Crystal, Space group, System, Method, Result
L12 TaRh3, Pm-3m, "Pd substituting for Rh, 1 in 24", GGA-PBEsol, unit-cell edge length a 3.848 angstrom; avg. dopant–NN distance (12 neighbors) 2.734 angstrom; lattice volume change on a per-atom basis 0.202 %
MgPSe3, -, "sulfur replacing selenium in a sheet, 1 of 24 replaced", HSE, unit-cell edge length a 6.400 angstrom; z_max − z_min of the atomic positions 3.476 angstrom; avg. dopant–NN distance 2.036 angstrom; ΔA_atom/A_atom -0.424 %